First-principles data

Ba3Zn4Al2 (C2/m) / DFT (r2SCAN) / elastic stiffness C11: 64.3 GPa / elastic stiffness C12: 16.7 GPa / elastic stiffness C13: 20.4 GPa / elastic stiffness C22: 86.2 GPa / elastic stiffness C23: 20.2 GPa / elastic stiffness C33: 51.6 GPa
Ag$_5$Sc (P$\bar{6}$2m, hexagonal) / DFT (r2SCAN) / elastic stiffness C11: 148 GPa / elastic stiffness C12: 91.8 GPa / elastic stiffness C13: 62.6 GPa / elastic stiffness C33: 163 GPa / elastic stiffness C44: 24.3 GPa
Ta$_4$FeNiO$_{12}$ (Cmmm, orthorhombic) / r2SCAN+U / elastic stiffness C44: 87.8 GPa / elastic stiffness C55: 81.0 GPa / elastic stiffness C66: 46.5 GPa
NiSr$_2$P$_2$ (C2/m, monoclinic) / DFT (r2SCAN) / elastic stiffness C11: 116 GPa / elastic stiffness C12: 29.9 GPa / elastic stiffness C13: 46.8 GPa / elastic stiffness C22: 141 GPa / elastic stiffness C23: 32.4 GPa / elastic stiffness C33: 111 GPa